| Compound | Symmetry | System | Functional | Remark | Result |
|---|---|---|---|---|---|
| tetragonal Li-Mn-Pt compound LiMnPt2 | No. 123 | - | DFT-r2SCAN | - | largest atomic moment 4.03 μB; magnetisation 0.00 T; size of the spin polarisation at Fermi level 0.00 %; lead of parallel spins over the best other order -34.2 meV per magnetic atom |
| orthorhombic ZnSnSb2 (zinc tin antimonide) | No. 51 | (101) face | r²SCAN+rVV10 | - | surface energy 0.64 J/m² |
| FeCoGe2 | R-3m | - | DFT-r2SCAN | the magnetic order is undecided | largest atomic moment 3.09 μB; magnetisation 0.76 T; size of the spin polarisation at Fermi level 27 %; lead of parallel spins over the best other order 0.0 meV per magnetic atom |
| rhombohedral Y2In3N5 (yttrium indium nitride) | No. 166 | - | DFT-r2SCAN | - | density 7.34 g/cm³; energy above competing phases 102 meV/atom; cohesive energy 4.68 eV/atom |
| monoclinic Al1 O5 Sb1 Sr2 | No. 7 | - | DFT-r2SCAN | - | density 4.66 g/cm³; energy above competing phases 35 meV/atom; cohesive energy 5.41 eV/atom |
| trigonal Al1 Cu5 La12 S28 Si3 | No. 143 | - | DFT-HSE06 | - | theoretical band gap 2.69 eV |
| LiBC | P63/mmc | - | r²SCAN, from the elastic constants | - | longitudinal sound speed of a polycrystal 12.61 km/s; shear sound speed of a polycrystal 8.03 km/s; Debye temperature from the elastic constants 1196 K |
| monoclinic Cr-Cu-Ga compound Cr2Cu5Ga3 | No. 11 | - | DFT-r2SCAN | - | density 8.21 g/cm³; energy above competing phases 32 meV/atom; cohesive energy 3.57 eV/atom; states at Fermi level 0.31 per eV per atom |
| tetragonal Fe-Co-Ir-Pt compound FeCoIrPt | No. 123 | - | DFT-r2SCAN | - | largest atomic moment 3.30 μB; magnetisation 0.00 T; size of the spin polarisation at Fermi level 0.00 %; lead of parallel spins over the best other order -71 meV per magnetic atom |
| monoclinic BaPdSc2O6 (barium palladium scandium oxide) | No. 14 | - | DFT-r2SCAN | - | volume 13.7 Å³ per atom |
| ZnPdScF7 | P1 | - | DFT-r2SCAN | - | net moment 0.00 μB per atom |
| KLi3S2 | P-3m1 | (01-11) surface | DFT-r2SCAN | - | ionization potential 4.11 eV |
| orthorhombic Ti9N (titanium nitride) | No. 65 | - | DFT-r2SCAN | - | shear modulus 75 GPa; Young's modulus 186 GPa |
| hexagonal Hf2Mn3Si (hafnium manganese silicide) | No. 194 | (11-23) face | DFT-r2SCAN | - | surface energy 2.28 J/m² |
| tetragonal Li-Au compound Li8Au | No. 139 | - | DFT-r2SCAN | - | volume 18.0 Å³ per atom |
| orthorhombic Cs5Fe3O6 (cesium iron oxide) | No. 19 | - | r²SCAN+U | - | largest atomic moment 3.68 μB; magnetisation 0.11 T; lead of parallel spins over the best other order -183 meV per magnetic atom |
| tetragonal Ta-Mn-Ni-Ga compound Ta2MnNi6Ga3 | No. 139 | - | DFT-r2SCAN | the magnetic order is undecided | largest atomic moment 3.84 μB; magnetisation 0.35 T; size of the spin polarisation at Fermi level 25 %; lead of parallel spins over the best other order 3.8 meV per magnetic atom |
| cubic SrRuO3 | - | - | DFT-r2SCAN | - | mass that the first step takes up as O2 2.7 % |
| monoclinic FeAlO3 (iron aluminum oxide) | No. 13 | - | r²SCAN+U | - | density 4.66 g/cm³ |
| orthorhombic Ir1 Li3 Mg2 Ni2 O8 | No. 35 | - | r²SCAN+U | - | energy of formation -1.91 eV per atom |
| SbC2N2F5 | Cmcm | - | derived from diffusion Monte Carlo on cohesion (with LDA's fixed nodes) and from the RPA on formation and cohesion (on r²SCAN's orbitals) | - | shortfall of the RPA's cohesive energy 0.29 eV per atom |
| NbBO4 | I41/a | - | DFT-r2SCAN | - | bulk modulus 298 GPa |
| rhombohedral Cs1 Hg1 O3 Te1 | No. 166 | - | DFT-r2SCAN | - | net moment 0.00 μB per atom |
| monoclinic Cr1 Li12 O24 Si4 Zn7 | No. 6 | - | DFT-r2SCAN | - | energy of formation -2.29 eV per atom |